Calculated properties

- AlVBO4 (#74): r2SCAN meta-GGA net magnetization 0.00 μ_B/atom
- Rb6As2TeSe3S4 (#8): derived from DFT (r2SCAN) r²SCAN bandgap before the G₀W₀ correction 1.75 eV
- Sr8YV3O16 (#83): r2SCAN+U density 5.07 g/cm3, energy relative to competing phases 51 meV atom⁻¹
- BaInNb2N5 (#194): r2SCAN meta-GGA density 5.94 g/cm3, energy relative to competing phases 261 meV atom⁻¹, cohesive energy 5.27 eV per atom